Computed values

ωB97X-D3(BJ) predicts that gaseous MgI(OH)⁻ (doublet, anion of: hydroxoiodomagnesium) has a Mg–I distance of 2.716 Å, a Mg–O distance of 1.871 Å and an I–Mg–O angle of 115 °.
DFT (r2SCAN) gives a Zn atom (bonded to 4 O; 3.59 Å from the defect) at an O vacancy holding one H (charge -1; as H on metal; the missing O was bonded to 2 In and 2 Zn; nearest metals Zn at 1.8 Å, In at 2.0 Å, Zn at 2.3 Å, In at 2.7 Å and In at 3.7 Å) in non-crystalline In–Ga–Zn oxide with [In]:[Ga]:[Zn] = 5:1:6 (remark: not checked against measurements; a learned potential made the glass; it may ionize in a larger cell; metals trap two of the electrons, and in HSE06 such forms are almost never as stable as charge +1; without the cell's charged background, about 0.2 eV higher per unit of positive charge; with the core hole its sign may differ) an initial-state Zn 1s core-level binding energy shift relative to the Zn average in the defect-free film of -0.15 eV and an initial-state zinc 1s core-electron binding energy minus that of the same atom without the defect of -0.01 eV.